Simulation summary

DFT (r2SCAN) gives HfNiPdZn (space group I-4m2) a colour CIELAB (L*) of 78, a colour CIELAB (a*) of 2, a colour CIELAB (b*) of 1 and a colour CIELAB (C*) of 3. DFT (r2SCAN) gives Ba$_3$Zn$_8$Al$_3$ (space group Immm) a colour CIELAB (L*) of 84, a colour CIELAB (a*) of -2, a colour CIELAB (b*) of 2 and a colour CIELAB (C*) of 2. DFT (r2SCAN) gives ZrNiZn2 (space group F-43m) a colour CIELAB (L*) of 72, a colour CIELAB (a*) of 7, a colour CIELAB (b*) of -1 and a colour CIELAB (C*) of 7. DFT (r2SCAN) predicts that BaCu$_5$Au$_7$ (space group Imm2) has a colour CIELAB (L*) of 82, a colour CIELAB (a*) of 1, a colour CIELAB (b*) of 7 and a colour CIELAB (C*) of 7. DFT (r2SCAN) predicts that CaMn$_2$C$_2$ (space group Fddd) has a colour CIELAB (L*) of 70, a colour CIELAB (a*) of 3, a colour CIELAB (b*) of 4 and a colour CIELAB (C*) of 5. DFT (r2SCAN) predicts that HfSbS (space group C2/m) has a colour CIELAB (L*) of 72, a colour CIELAB (a*) of 1, a colour CIELAB (b*) of 6 and a colour CIELAB (C*) of 6. DFT (r2SCAN) gives Ba3Mg2Au4Zn2 (space group P-3m1) a colour CIELAB (L*) of 84, a colour CIELAB (a*) of 0.00, a colour CIELAB (b*) of -3 and a colour CIELAB (C*) of 3. DFT (r2SCAN) gives Ni5ZnGa2 (space group Cmmm) a colour CIELAB (L*) of 82, a colour CIELAB (a*) of 0.00, a colour CIELAB (b*) of 11 and a colour CIELAB (C*) of 11. DFT (r2SCAN) gives LaV$_2$Ir$_2$ (space group I4/mmm) a colour CIELAB (L*) of 78, a colour CIELAB (a*) of -3, a colour CIELAB (b*) of 10 and a colour CIELAB (C*) of 11. DFT (r2SCAN) gives La$_3$Cu$_3$Al (space group Cmcm) a colour CIELAB (L*) of 84, a colour CIELAB (a*) of -4, a colour CIELAB (b*) of 7 and a colour CIELAB (C*) of 8. r2SCAN+rVV10 predicts that K$_6$HgO$_2$ (space group P-31m) has a colour CIELAB (L*) of 49, a colour CIELAB (a*) of 4, a colour CIELAB (b*) of 16 and a colour CIELAB (C*) of 16. DFT (r2SCAN) gives Ti$_6$RuRh$_5$ (space group Immm) a colour CIELAB (L*) of 73, a colour CIELAB (a*) of 1, a colour CIELAB (b*) of -4 and a colour CIELAB (C*) of 4. DFT (r2SCAN) predicts that GaTi$_4$N$_3$ (space group P6$_3$/mmc) has a colour CIELAB (L*) of 84, a colour CIELAB (a*) of -1, a colour CIELAB (b*) of 12 and a colour CIELAB (C*) of 12. DFT (r2SCAN) predicts that La3Ni8In (space group R3m) has a colour CIELAB (L*) of 79, a colour CIELAB (a*) of 1, a colour CIELAB (b*) of 3 and a colour CIELAB (C*) of 3. DFT (r2SCAN) predicts that Fe$_2$NiAl (space group Immm) has a colour CIELAB (L*) of 77, a colour CIELAB (a*) of 3, a colour CIELAB (b*) of 4 and a colour CIELAB (C*) of 5. DFT (r2SCAN) gives LaIrPdGa$_2$ (space group P4/nmm) a colour CIELAB (L*) of 76, a colour CIELAB (a*) of 3, a colour CIELAB (b*) of 1 and a colour CIELAB (C*) of 3.